Computed values

[DFT-PBEsol] double perovskite LiLa₂NbO₆, (010) facet, thickness t = 5.8 Å: VBM depth below vacuum = 5.2 eV
[r2SCAN+D3(BJ)] GaSF, sheet (remark: doubtful): VBM depth below vacuum = 7.4 eV
[HSE06+D3] InSiTe₃ in C2/m, two-dimensional (2D) nanosheet, 2 monolayers: VBM depth below vacuum = 5.7 eV
[DFT (r2SCAN)] Rb₂VCl₃F in Immm, (100) facet, thickness t = 8.4 Å (remark: not the ground state): VBM depth below vacuum = 2.9 eV
[r2SCAN+rVV10] BaCaZnP₂ in Cmc2₁, (100) facet, thickness t = 4.2 Å: VBM depth below vacuum = 2.6 eV
[optB86b-vdW] BaSeS in Cmcm, two-dimensional (2D) nanosheet, 2 monolayers: VBM depth below vacuum = 4.7 eV
[optPBE-vdW] AlSb in P4₂/mnm, (100) facet, thickness t = 11.2 Å: VBM depth below vacuum = 5.1 eV; vs lab value: AlSb (phase not stated): ionisation energy 5.22 eV (photothreshold)
[DFT (r2SCAN)] CdHgS2 in Pna21, (100) surface, 3.6 Å film: VBM depth below vacuum = 5.7 eV
[SOGGA] Sn₂ZnO₃ in Pmmn, two-dimensional (2D) nanosheet, 2 monolayers: VBM depth below vacuum = 4.4 eV
[DFT-PBEsol] Sc₂CrH₆ in Fm3̄m, (111) facet, thickness t = 11.2 Å: VBM depth below vacuum = 3.1 eV
[DFT (r2SCAN)] KBiSTe in R3m, (112̄0) facet, thickness t = 8.6 Å: VBM depth below vacuum = 4.6 eV
[MS1] Cu₂AlBS₄ in I4̄, (100) facet, thickness t = 5.1 Å (remark: doubtful: the cells may differ in a second way, such as a distortion that only some of them made, so their differences needn't come from the stated change): VBM depth below vacuum = 5.3 eV